GGA-PBEsol predicts that CaTi2S4 in P2/m has a minimum distance from Ti to any other atom of 2.406 Å.
r²SCAN gives tetragonal BTO in P4mm (remark: doubtful) a minimum distance from Ti to any other atom of 1.821 Å.